| compound | symmetry | case | method | remark | electron effective mass m* [mₑ] |
|---|---|---|---|---|---|
| C5H9Br4Hg2NO2 | P1 | - | HSE06+D3 | - | 0.81 |
| C20H14N2 | P-1 | at 2 GPa | HSE06+D3 | - | 2.46 |
| CuAl₃As₂Te₂ | P4̄m2, #115 | - | GGA-PBEsol | - | 0.38 |
| tetragonal scheelite lutetium niobate | - | - | GGA-PBEsol | - | 2.07 |
| SrPS₄ | P1̄, #2 | - | LDA | doubtful | 1.65 |
| CaTl₂Se₂O₈ | R3̄m, #166 | - | SOGGA | - | 0.58 |
| Al₄ZrGeS₁₀ | Amm2, #38 | - | LAK | doubtful | 0.93 |
| H₅NCl₂ | Imm2, #44 | [010], [001] shear strain component = +3.6% | r²SCAN+rVV10 | - | 0.46 |
| C₁₄H₁₈Au₂Cl₄N₂ | C2/m, #12 | (001) biaxial strain, ε = -0.75% | r²SCAN+D3(BJ) | doubtful | 1.54 |
| ZrGe₂O₆ | P3̄1m, #162 | - | TASK | doubtful | 0.94 |
| Ba₂HfOS₃ | Immm, #71 | - | vdW-DF-cx | - | 0.54 |
| K₂ZrPoO₆ | Fm3̄m, #225 | - | SCAN+rVV10 | - | 0.33 |